Simulation summary

Compound; Space group; Case; Method; Remark; Result
Al2Ge2Sr3; Immm; (0 1 0) surface plane, 9.6 Å slab; r2SCAN; -; surface formation energy 0.88 J m⁻²
hexagonal YH3O3; P63/m; (0001) surface, 5.2 Å film; vdW-DF-cx; -; theoretical VBM–CBM gap 4.18 eV
C2Ga2NbZr3; P3m1; neutral Ga-site vacancy (V_Ga) (next to 6 Ga, 3 Nb and 3 Zr), supercell size: 32 atoms; PBEsol; -; density of states within about 0.4 eV of the Fermi energy 0.476 states/eV per atom
IrPdTi6; Pm-3; neutral Pd antisite on the Ti site (Pd_Ti), 32-site supercell, all Δμ = 0 relative to the elemental phases; PBEsol; -; formation energy E_f -0.90 eV
Pb7S2Se3Te2; P-1; O at the Se position (O_Se) (site 1 of 2), 1/6 substitution; r2SCAN; -; "unit-cell parameter a 4.385 Å; b-axis lattice constant 7.664 Å; unit cell dimension c 13.23 Å; relative change in volume per atom 0.503 %"
Ag2HgGeS2Se2; Fmm2; (110) surface, 11.5 Å film; r2SCAN; -; ionization potential 6.17 eV
wurtzite BeO; P6_3mc; Si at the Be position (Si_Be), 1/24 substitution; mBEEF; -; energy of substitution 7.70 eV
BrF4K; I4/mcm; neutral native F interstitial (F_i), 24-site supercell, all Δμ = 0 relative to the elemental phases; SevenNet-0 (machine-learned potential); doubtful: it relaxed to a cell whose proportions differ from the given one's by over 8%; formation energy E_f -0.28 eV
Au4La3Sn2; C2/m; (0 1 0) surface plane, 7.0 Å slab; r2SCAN+SOC; -; vacuum work function 3.71 eV
In2Te; -; film, in (110) orientation,, ~12 Å thick; HISS; -; theoretical VBM–CBM gap 0.00 eV
In6GaAlN8; Cm; neutral In vacancy (site 6 of 6), 32-atom cell, from the pure elements; vdW-DF2; doubtful: it includes the strain energy of another functional's geometry; formation energy E_f 5.06 eV
CuLaS2; Pnma; (1 0 0) surface plane, 14.3 Å slab; HSE06; -; ionization potential 5.82 eV